First-principles data

r2SCAN predicts that ScAlB4 (space group P6/mmm, no. 191) has a magnetization M of 0.0 μB per atom. r2SCAN gives ordered Mg0.5Zn0.5Te (space group I-42d, no. 122) a magnetization M of 0.0 μB per atom.